r2SCAN meta-GGA predicts that AgCrGeSe₃ (No. 63) has a largest spin moment within a sphere of 2.89 μB, a mean spin splitting in the top 1 eV of filled states of 0.042 eV, a mean spin splitting in the bottom 1 eV of empty states of 0.052 eV and a best other order less best altermagnet of 0.7 meV per magnetic atom.
r²SCAN+U+rVV10 predicts that FeAuBr₃Cl (No. 1) has a largest spin moment within a sphere of 3.80 μB.
r²SCAN+U predicts that BaFe₂CmO₅ (No. 123) has a largest spin moment within a sphere of 6.51 μB.
r²SCAN+rVV10 predicts that FrGdHgS₃ (No. 63) has a largest spin moment within a sphere of 6.96 μB and a best other order less best altermagnet of -1.3 meV per magnetic atom.